According to DFT-r2SCAN, monoclinic W₄MoNbCN₅ (Pm) has a density of states within about 0.4 eV of the Fermi energy of 0.424 states/eV per atom and a ΔH_mix relative to NbW₅CN₅ (Pm) and NbMo₅CN₅ (Pm) of -12.57 meV atom⁻¹.
At the r2SCAN+D3(BJ) level, a free-standing 2D crystal of monoclinic Ta₂Hf₃S₂Se₈ (Cm) (2 layers) shows a WF of 5.32 eV.
According to r2SCAN+SOC, a neutral Ge vacancy (next to 5 Ge, 1 Hf, 1 Ti and 3 W) in HfTiWGe6 (P2) (36-atom cell, from the pure elements) (remark: doubtful: it includes the strain energy of another functional's geometry) has an E_f of 1.19 eV.
According to DFT-HSE06, a neutral Cu vacancy in YCuSi (P4/nmm) (24-atom cell) has a density of states within about 0.4 eV of the Fermi energy of 0.235 states/eV per atom.